DFT results

Q: What does r²SCAN give for N_O + H near the interface of amorphous Al2O3 on amorphous In3GaZn2O8 (6.9 Å into the amorphous In3GaZn2O8 from interface 1) (remark: one site in one model; a metastable level in HSE06; the glass itself may hold the carrier; its depth differs with its charge; the same calculation in HSE06 missed its lab check)?
A: The Et − Ev (+2/+1), a-In3GaZn2O8 is 0.42 eV.